Q: What does PBEsol give for neutral antisite aluminum on the lanthanum sublattice (AlLa) (site 1 of 4) in tetragonal AlLa₉Sn₂ [P4/mmm] (24-atom cell, from the pure elements)?
A: The formation energy is -0.34 eV.